Calculated properties

Formula; Space group; Method; Mean distance from the Hf site to its 6 nearest neighbours [Å]
SnHfSi₂O₈; C2/m; DFT (r2SCAN); 2.046
K₂CaHfS₄; P2/m; hybrid DFT (HSE06); 2.597